Calculations on trigonal Al1 Cu2 Ga1 O4 [P-3m1, no. 164] with optB88-vdW yield a m$_{e}$* of 0.53 m₀.
With HSE, we obtain for tetragonal Cd1 Ga2 Ti1 [P4/mmm, no. 123] a computed E$_{gap}$ of 0.00 eV.
Calculations on tetragonal Al2 Co2 Ga2 Mn1 [P4mm, no. 99] with TASK yield a density of states within about 0.4 eV of the Fermi energy of 0.475 states/eV per atom, a spin polarisation of the electronic states near the Fermi level of 9.85 % and a largest local magnetic moment (spin contribution) of 3.379 μ_B.
With TM, we obtain for orthorhombic Fe3 Ir3 Pd1 [Cmcm, no. 63] (at 3 GPa) a computed E$_{gap}$ of 0.00 eV.
With r²SCAN+rVV10, we obtain for rhombohedral Br2 Pb2 S1 [R-3m, no. 166] a K$_{0}$ of 23 GPa.
With r²SCAN+D3(BJ), we obtain for monoclinic C$_{2}$H$_{3}$AgClN [P2$_{1}$/m, no. 11] a median optical transition energy E$_{med}$ of 8.762 eV.
Calculations on A15 trivanadium silicide (-0.5% strain applied along the [110] axis) with r²SCAN yield a density ρ of 5.857 g cm⁻³, an average nearest-neighbor distance of 2.395 Å, a shortest Si–X distance (X in the first shell) of 2.613 Å, a maximum first-shell Si–neighbour separation r$_{max}$ of 2.623 Å and a mean lateral strain ε$_{lat}$ of 0.219 %. As measured, unstrained V3Si (Pm-3n) has a density of 5.74 g/cm³ (specific gravity).
Calculations on monoclinic Al1 Lu2 O6 Sc1 [C2/m, no. 12] with MACE-MPA-0 (machine-learned potential) (remark: without LO-TO splitting) yield a maximum zone-center phonon frequency (no LO-TO splitting) of 691 cm-1.
With SevenNet-0 (machine-learned potential), we obtain for orthorhombic Au1 Ge1 Sm1 [Cmc2$_{1}$, no. 36] (under biaxial strain of -3% in the (0001) plane, other dimensions fixed) a strain energy per atom of 30.64 meV/atom and a direction-averaged in-plane stress σ$_{ip}$ (positive for tension) of -8.010 GPa.
Calculations on CoNi3Cu4 [P4mm] with EAM (force field) yield a mean atomic volume of 11.4 A^3/atom.
With r²SCAN+rVV10, we obtain for Sc2Bi2Sb2Te9 [Cm] (remark: doubtful: it includes the strain energy of another functional's geometry) an enthalpy of formation of -0.60 eV/atom.
Calculations on rhombohedral C1 I1 N1 [R3m, no. 160] with HSE06+D3 yield a computed minimum direct band gap of 5.850 eV, a Voigt–Reuss–Hill shear modulus of 4.66 GPa, a Hill Young's modulus E$_{H}$ of 11.73 GPa, an elastic constant C$_{11}$ of 7.42 GPa, an elastic constant C$_{12}$ of 2.43 GPa and an elastic constant C$_{13}$ of 0.59 GPa.
Calculations on trigonal C1 N1 Si2 V4 [P-3m1, no. 164] with RPA@r²SCAN yield an enthalpy of formation of -0.64 eV/atom.
Calculations on trigonal Mo2 S5 Te3 W2 [P3m1, no. 156] with BEEF-vdW yield a mean atomic volume of 21.8 A^3/atom.
Calculations on tetragonal Ir8 Ni1 [I4/mmm, no. 139] (-1% (110) biaxial strain) with GGA-PBEsol yield a density of states within about 0.2 eV of the Fermi energy of 1.072 states/eV per atom, a strain energy per atom of 5.495 meV/atom and a direction-averaged in-plane stress σ$_{ip}$ (positive for tension) of -6.504 GPa.
Calculations on hexagonal Si1 Sr1 Zn1 [P-6m2, no. 187] (constrained to the LaZnSi lattice) with r²SCAN yield a density of states within about 0.2 eV of the Fermi energy of 0.305 states/eV per atom, a Fermi velocity averaged over the Fermi surface of 3.938 10⁵ m/s, a Voigt–Reuss–Hill shear modulus of 47.79 GPa, a Hill Young's modulus E$_{H}$ of 116.1 GPa, an elastic constant C$_{11}$ of 153.2 GPa and an elastic constant C$_{12}$ of 34.15 GPa.
Calculations on triclinic C$_{38}$H$_{40}$Cl$_{6}$N$_{6}$O$_{2}$S$_{2}$ [P-1, no. 2] (at 2 GPa) with RS-DDH yield a computed E$_{gap}$ of 1.35 eV.
With PBEsol+DMFT, we obtain for rhombohedral Cr3 Sb2 V3 [R32, no. 155] (at 20 GPa) a highest long-lived on-site d-electron moment in the paramagnetic (PM) phase of 0.232 μ_B, a max. d-shell μ$_{inst}$ of 1.962 μ_B and a ratio of the quasiparticle effective mass to the band mass of 1.283.
With r²SCAN, we obtain for Nb2PdS4 [C2/m] a K$_{0}$ of 92 GPa.
Calculations on orthorhombic iron disilicide (at 4 GPa) with r²SCAN+rVV10 yield a computed E$_{gap}$ of 1.03 eV. As measured, FeSi2 (β, Cmce) at ambient pressure has a band gap of 0.85 eV (direct).
Calculations on TaFeB2 [Pnma] with PET-OMat-S (machine-learned potential) yield a K$_{0}$ of 276 GPa.
With TM, we obtain for V5RhSi2 [P-4m2] (remark: doubtful: it includes the strain energy of another functional's geometry) an enthalpy of formation of -0.65 eV/atom.
With optB88-vdW, we obtain for rhombohedral Ga1 Hf2 N1 [R-3m, no. 166] (-1% strain applied along the [11-20] axis) a density of states within about 0.2 eV of the Fermi energy of 0.346 states/eV per atom and a Fermi velocity averaged over the Fermi surface of 5.127 10⁵ m/s.
Calculations on CoPdFe [Imm2] with GGA-PBEsol yield a mean atomic volume of 12.3 A^3/atom.